## the reaction MoCp(CO)2(NO)* → Mo(cyclo[CCHCHCHCH])(CO)2(NO)* + H* on Mo(321) precovered with 10.8 NH per nm², 1.67 nm² cell
harmonic transition-state theory on r2SCAN+rVV10//rev-vdW-DF2 results
remark: the same calculation in rev-vdW-DF2 missed its lab check on clean surfaces' barriers; the surface itself rearranges; an adsorbed state may be short-lived; it may split as it lands; the barrier may be far too high, as the path may not begin at the reactant's lowest pose; may be too fast, as any rise to the separated fragments isn't counted
lg(k_fwd/s⁻¹) at 200 °C: 1.6
lg(k_fwd/s⁻¹) at 300 °C: 3.6
lg(k_fwd/s⁻¹) at 400 °C: 5.0

## surface reaction SiH(CH₃)₃_ads → SiH(CH₃)₂_ads + CH₃_ads on Ir(111) with a Cl precoverage of 7.8 × 10¹⁴ atoms/cm², cell cross-section 1.03 nm^2
harmonic transition-state theory on rev-vdW-DF2 results
remark: this method missed its lab check on clean surfaces' barriers; the saddle has no imaginary mode on a rigid slab; the layer rearranges into a higher form than its reference, and a lower one may exist; the search may have missed a lower arrangement of the layer; the saddle is mainly another motion than the bond's breaking; may be too fast, as any rise to the separated fragments isn't counted
lg(k_fwd/s⁻¹) at 200 °C: -17.3
lg(k_fwd/s⁻¹) at 300 °C: -12.5
lg(k_fwd/s⁻¹) at 400 °C: -9.1
log₁₀ of the reaction probability per gas-surface collision at 300 °C, without blocking by the layer: -25.6

## the reaction Ru(hfac)* + H* → Ru* + Hhfac* on Ru(0001), Hhfac: hexafluoroacetylacetone (enol), hfac: hexafluoroacetylacetonate
harmonic transition-state theory on optB88-vdW//rev-vdW-DF2 results
remark: the same calculation in rev-vdW-DF2 missed its lab check on barriers; the barrier may be far too high, as the path may not begin at the reactant's lowest pose; an earlier saddle may be higher
log10 of the site-normalized forward rate constant in s⁻¹ at unit coverages, 200 °C: -1.4
log10 of the site-normalized forward rate constant in s⁻¹ at unit coverages, 300 °C: 1.2
log10 of the site-normalized forward rate constant in s⁻¹ at unit coverages, 400 °C: 3.1
log10 of the reverse reaction rate per site in s⁻¹ at unit coverages and 300 °C: 4.9

## reaction of adsorbed Al(CH₃) with adsorbed H to form adsorbed Al and adsorbed CH₄ on Rh(100)
harmonic transition-state theory on rev-vdW-DF2 results
remark: this method missed its lab check on barriers
log10 of the site-normalized forward rate constant in s⁻¹ at unit coverages, 200 °C: -2.3
log10 of the site-normalized forward rate constant in s⁻¹ at unit coverages, 300 °C: 0.3
log10 of the site-normalized forward rate constant in s⁻¹ at unit coverages, 400 °C: 2.1
log10 of the reverse reaction rate per site in s⁻¹ at unit coverages and 300 °C: 2.7